Calculations on a (02-21) slab of Li3Sb(OH)6Cl2 (R-3m) with r2SCAN+rVV10 yield a surface energy σ of 0.41 J/m².
Calculations on a (101) slab of GdCuHg10Se4S8 (P1) with r2SCAN+rVV10 yield a surface energy σ of 0.40 J/m².
With r2SCAN+U, we obtain for cubic perovskite LaCuO3 a bulk modulus K of 192 GPa.
Calculations on a (0001) slab of Ba6AsH6I3 (R-3m) with DFT-r2SCAN (remark: may be polar) yield a surface energy σ of 0.84 J/m².
With DFT-r2SCAN, we obtain for full-Heusler Co2TiGe a bulk modulus K of 199 GPa.
With DFT-r2SCAN, we obtain for Pt2CuAl (I4/mmm) a formation enthalpy of -0.76 eV/atom.
Calculations on a (100) slab of ZnPd3F8 (Cmmm) with r2SCAN+rVV10 yield an ionisation energy of 6.86 eV.
Calculations on WGe (P213) with DFT-r2SCAN yield a modulus of elasticity in shear of 124 GPa and a Young's modulus of elasticity of 315 GPa.
Calculations on Zn3W3O8 (P63mc) with DFT-r2SCAN yield a ρ of 7.95 g/cm³, a signed distance to the hull of all other phases (positive above) of 74 meV/atom and a cohesive energy per atom of 5.42 eV/atom.
With DFT-HSE06, we obtain for a neutral missing S atom in PbCu2SiS4 (P3121) a vacancy formation energy of the most electronegative element of 2.48 eV and a ΔM_tot per vacancy of 0.00 μB.
With DFT-r2SCAN, we obtain for Ni2SnTe2Se (P21) a magnetization M of 0.00 Bohr magnetons per atom.
With DFT-r2SCAN, we obtain for monoclinic YO(OH) a modulus of elasticity in shear of 60 GPa and a Young's modulus of elasticity of 155 GPa.
With DFT-r2SCAN, we obtain for a (01-15) slab of Mg8Si7PoF48 (R-3) (remark: may be polar) a surface energy σ of 0.91 J/m².
Calculations on ZrCu2Zn (Fm-3m) with DFT-r2SCAN yield a ρ of 8.06 g/cm³, a signed distance to the hull of all other phases (positive above) of -3 meV/atom, a cohesive energy per atom of 3.99 eV/atom and a density of states at the Fermi energy of 0.31 per eV per atom.
With DFT-r2SCAN, we obtain for a (010) slab of Hf2TiN (Immm) an electron work function of 3.41 eV.
Calculations on CaIn2Se4 (R-3m) with HSE06+D3 yield a magnetization M of 0.00 Bohr magnetons per atom.